{"formula": "adsorbed CH2CH on Si-terminated C54-TiSi2(111)", "xc": "rev-vdW-DF2", "shortest interfacial C–Si bond, adsorbate C to surface Si [angstrom]": 1.81, "shortest interfacial C–Ti bond, adsorbate C to surface Ti [angstrom]": 2.24, "longest C–H bond in the adsorbed species [angstrom]": 1.11, "internal C-C bond length of the adsorbate [angstrom]": 1.47}
{"formula": "SiCH2CHCH2 adsorbate on NiSi2(111), Si-terminated", "xc": "rev-vdW-DF2", "shortest interfacial C–Si bond, adsorbate C to surface Si [angstrom]": 1.97, "shortest adsorbate-surface Si-Si bond length [angstrom]": 2.35, "shortest interfacial Si–Ni bond, adsorbate Si to surface Ni [angstrom]": 2.41, "d_C–H of the adsorbed species [angstrom]": 1.10, "length of the longest C-C bond within the adsorbed species [angstrom]": 1.57, "d_C–Si of the adsorbed species [angstrom]": 1.93}
{"formula": "C2H2 adsorbed on Si-terminated hexagonal MoSi2(10-11)", "xc": "rev-vdW-DF2", "shortest interfacial C–Si bond, adsorbate C to surface Si [angstrom]": 1.84, "shortest interfacial C–Mo bond, adsorbate C to surface Mo [angstrom]": 2.35, "d_C–H of the adsorbed species [angstrom]": 1.10, "internal C-C bond length of the adsorbate [angstrom]": 1.40}
{"formula": "CH2/PtSi(011), Si-terminated, axes b < a < c", "xc": "rev-vdW-DF2", "shortest interfacial C–Si bond, adsorbate C to surface Si [angstrom]": 1.82, "shortest interfacial C–Pt bond, adsorbate C to surface Pt [angstrom]": 2.31, "d_C–H of the adsorbed species [angstrom]": 1.09}